r²SCAN gives SnNb3S6 in P63/mcm an elastic shear modulus of 44.3 GPa, an elastic modulus of 108 GPa, a Poisson's ratio ν of 0.22, a density of 4.60 g cm⁻³, a K of 61.3 GPa and an elastic anisotropy (universal index) of 0.78. In the lab, SnNb3S6 (hexagonal, Sn-intercalated NbS2) shows a density of 4.707 g/cm³ (calculated from X-ray cell).

r²SCAN predicts that Sc5SbSe4 in Immm has an elastic shear modulus of 44.4 GPa, an elastic modulus of 113 GPa, a Poisson's ratio ν of 0.27, a density of 5.14 g cm⁻³, a K of 82.9 GPa and an elastic anisotropy (universal index) of 1.6.

r²SCAN gives Zr4Ni2N in Fd-3m an elastic shear modulus of 74.2 GPa, an elastic modulus of 192 GPa, a Poisson's ratio ν of 0.29, a density of 7.29 g cm⁻³, a K of 155 GPa and an elastic anisotropy (universal index) of 0.09.

r2SCAN+U gives MnPtSbO6 in Pc an elastic shear modulus of 82.8 GPa, an elastic modulus of 220 GPa, a Poisson's ratio ν of 0.33, a density of 7.85 g cm⁻³, a K of 209 GPa and an elastic anisotropy (universal index) of 1.9.